[SCAN] Si5C [P-6m2], uniaxial strain ε = -3% along [1-100]: mean density of states in a window of roughly ±0.4 eV centred on E_F = 0.110 states/eV per atom
[r2SCAN+SOC] ZnAu [R-3m], SL with (m, n) = (1, 1): mean density of states in a window of roughly ±0.4 eV centred on E_F = 0.286 states/eV per atom
[HISS+SOC] ordered InP0.5As0.5 [C2/m]: mean density of states in a window of roughly ±0.4 eV centred on E_F = 0.378 states/eV per atom
[PBEsol] ordered CaMnRhAs1.5P0.5 [C2] (remark: doubtful: it relaxed to a cell whose proportions differ from the given one's by over 8%): mean density of states in a window of roughly ±0.4 eV centred on E_F = 0.578 states/eV per atom, G_Hill = 61.86 GPa, E_VRH = 154.7 GPa, Γ-point frequency of the computational cell's topmost phonon branch = 410.7 cm^-1, CaMnRhP2–CaMnRhAs2 mixing energy (I-4m2 endmembers as reference) = 0.766 meV atom⁻¹, ν_VRH = 0.251
[LDA] ordered SnS0.75Se0.75Te0.5 [P3m1]: mean density of states in a window of roughly ±0.4 eV centred on E_F = 0.313 states/eV per atom
[HSE06] NbWRu6Si4 [I4/mmm], uniaxial strain ε = +1% along [001]: mean density of states in a window of roughly ±0.4 eV centred on E_F = 0.348 states/eV per atom
[r2SCAN+SOC] Mg3La3AlGa2Si3 [C2]: mean density of states in a window of roughly ±0.4 eV centred on E_F = 0.360 states/eV per atom
[r2SCAN] ordered Zr0.5Ti0.5VS4 [C2/m]: mean density of states in a window of roughly ±0.4 eV centred on E_F = 0.398 states/eV per atom, spin polarization near E_F = 81.31 %, maximum site-projected spin moment = 1.211 μ_B
[r2SCAN] PdPt5Sn2 [I4/mmm]: mean density of states in a window of roughly ±0.4 eV centred on E_F = 0.312 states/eV per atom, Γ-point frequency of the computational cell's topmost phonon branch = 192.2 cm^-1, Pt3Sn–Pd3Sn mixing energy (Pm-3m endmembers as reference) = -14.51 meV atom⁻¹
[r2SCAN] ordered TiGe0.5Si1.5 [P4/mmm], with the lattice vectors of W2GeSi3: mean density of states in a window of roughly ±0.4 eV centred on E_F = 0.778 states/eV per atom
[PBEsol] Cd3HgTl4Cl4 [I-42m]: mean density of states in a window of roughly ±0.4 eV centred on E_F = 0.099 states/eV per atom
[vdW-DF3-opt1] Hf5Zn [P4/mmm]: mean density of states in a window of roughly ±0.4 eV centred on E_F = 1.097 states/eV per atom
[rev-vdW-DF2] AgCuIn4 [P4/mmm]: mean density of states in a window of roughly ±0.4 eV centred on E_F = 0.357 states/eV per atom
[r2SCAN+rVV10] Ni6In5Sn [R32], +0.75% shear strain between [0001] and [1-100]: mean density of states in a window of roughly ±0.4 eV centred on E_F = 0.498 states/eV per atom, total energy per atom referenced to zero strain = 0.148 meV atom⁻¹, shear stress component = 0.376 GPa
[rVV10] MnMo3S8 [R-3m]: mean density of states in a window of roughly ±0.4 eV centred on E_F = 0.591 states/eV per atom, spin polarization near E_F = 15.06 %, G_Hill = 21.92 GPa, E_VRH = 55.99 GPa, single-crystal elastic constant C11 = 112.8 GPa, single-crystal elastic constant C12 = 19.91 GPa
[r2SCAN] Mg2HgO3 [Cmcm]: mean density of states in a window of roughly ±0.4 eV centred on E_F = 0.050 states/eV per atom
[PBEsol] TiNb2N3 [P63mc]: mean density of states in a window of roughly ±0.4 eV centred on E_F = 0.584 states/eV per atom, G_Hill = 33.61 GPa, E_VRH = 96.09 GPa, single-crystal elastic constant C11 = 241.3 GPa, single-crystal elastic constant C12 = 197.5 GPa, single-crystal elastic constant C13 = 201.3 GPa
[HSE06+D3(BJ)] Nb3MoS5Se3 [P3m1]: mean density of states in a window of roughly ±0.4 eV centred on E_F = 0.454 states/eV per atom
[r2SCAN] ScZrGe2As2 [P4mm]: mean density of states in a window of roughly ±0.4 eV centred on E_F = 0.492 states/eV per atom
[optB88-vdW] Sn4P7N [R3]: mean density of states in a window of roughly ±0.4 eV centred on E_F = 0.262 states/eV per atom
[SCAN] Ni4In5Sn3 [P-43m] (remark: doubtful: the k-mesh, or the interpolation on it, may be too coarse): mean density of states in a window of roughly ±0.4 eV centred on E_F = 0.432 states/eV per atom
[PBEsol] HfNbMoN3 [P312]: mean density of states in a window of roughly ±0.4 eV centred on E_F = 0.237 states/eV per atom, G_Hill = 205.3 GPa, E_VRH = 507.5 GPa, single-crystal elastic constant C11 = 503.8 GPa, single-crystal elastic constant C12 = 221.1 GPa, single-crystal elastic constant C13 = 172.7 GPa
[HSE06] TaTiMo10 [P-1]: mean density of states in a window of roughly ±0.4 eV centred on E_F = 0.410 states/eV per atom
[r2SCAN] Pd9InSb2 [P-3m1]: mean density of states in a window of roughly ±0.4 eV centred on E_F = 0.367 states/eV per atom
[AM05] TaVCu6Zn4 [I4/mmm], P = 15 GPa: mean density of states in a window of roughly ±0.4 eV centred on E_F = 0.459 states/eV per atom
[HISS] B2 ZrRu [Pm-3m]: mean density of states in a window of roughly ±0.4 eV centred on E_F = 0.165 states/eV per atom, Γ-point frequency of the computational cell's topmost phonon branch = 242.5 cm^-1
[r2SCAN] Y3AuZn2 [P-3m1]: mean density of states in a window of roughly ±0.4 eV centred on E_F = 0.658 states/eV per atom, G_Hill = 34.86 GPa, E_VRH = 90.49 GPa, single-crystal elastic constant C11 = 125.1 GPa, single-crystal elastic constant C12 = 52.85 GPa, single-crystal elastic constant C13 = 46.80 GPa
[HSE06] MgLu3O [Pm-3m]: mean density of states in a window of roughly ±0.4 eV centred on E_F = 0.481 states/eV per atom, G_Hill = 51.37 GPa, E_VRH = 125.7 GPa, Γ-point frequency of the computational cell's topmost phonon branch = 350.5 cm^-1, ν_VRH = 0.223, longitudinal wave velocity of the polycrystalline aggregate = 4.017 km/s
[LDA] ordered SrIrSn0.5Si0.5 [P4mm]: mean density of states in a window of roughly ±0.4 eV centred on E_F = 0.545 states/eV per atom
[PBEsol] Cd3N2 [C2/m], with the lattice vectors of Ca3N2: mean density of states in a window of roughly ±0.4 eV centred on E_F = 0.202 states/eV per atom
[r2SCAN+rVV10] Sc3Co6In2Ga [C2/m]: mean density of states in a window of roughly ±0.4 eV centred on E_F = 0.404 states/eV per atom
[r2SCAN] ordered ZrMoAl0.75Ga0.25 [Amm2], biaxial ε_∥ = +1.2%, (001) plane: mean density of states in a window of roughly ±0.4 eV centred on E_F = 0.510 states/eV per atom, average in-plane stress (σ_xx + σ_yy)/2 (tensile > 0) = 3.595 GPa